1. LaSnPb2 (P4/mmm): DFT (PBE) calculated density 9.328 g/cm^3, average distance from each atom to its closest neighbor 3.480 Å, lattice constant a 4.922 Å, lattice constant c 4.938 Å, avg. distance from Pb to its 12 NNs 3.484 Å, avg. distance from Sn to its 12 NNs 3.484 Å
2. Th₃Sc (No. 221): r2SCAN meta-GGA calculated density 10.02 g/cm^3, average distance from each atom to its closest neighbor 3.515 Å, lattice constant a 4.971 Å, avg. distance from Th to its 12 NNs 3.515 Å, avg. distance from Sc to its 12 NNs 3.515 Å
3. SrTeO₃ (strontium tellurite) (No. 11): DFT (PBEsol) (remark: doubtful) calculated density 5.408 g/cm^3, lattice constant c 6.858 Å [experiment: SrTeO3 (phase not stated): density 4.82 g/cm³]
4. bcc elemental potassium: DFT (PBEsol) calculated density 0.940 g/cm^3 [experiment: density 0.86 g/cm³ (cubic, 293 K)]
5. Al (aluminium) (No. 139): DFT (PBEsol) calculated density 2.764 g/cm^3, avg. distance from Al to its 12 NNs 2.841 Å [experiment: Al (Fm-3m): density 2.699 g/cm³ (298 K, hard drawn)]
6. YLuSc2O6 (R3): DFT (PBEsol) calculated density 5.667 g/cm^3, average distance from each atom to its closest neighbor 2.112 Å, lattice constant a 5.590 Å, lattice constant c 14.61 Å, avg. distance from Sc to its 6 NNs 2.133 Å, avg. distance from Lu to its 6 NNs 2.213 Å
7. Cd₄Zn₂TeS₅ (No. 5): DFT (PBEsol) calculated density 4.988 g/cm^3, average distance from each atom to its closest neighbor 2.433 Å, lattice constant a 12.94 Å, b-axis lattice constant 5.781 Å, lattice constant c 8.118 Å, ∠(a, c) of the conventional cell 107.8 °
8. SiC₇ (No. 215): DFT (PBEsol) calculated density 3.422 g/cm^3, average distance from each atom to its closest neighbor 1.625 Å, lattice constant a 3.790 Å, avg. distance from C to its 4 NNs 1.628 Å, avg. distance from Si to its 4 NNs 1.759 Å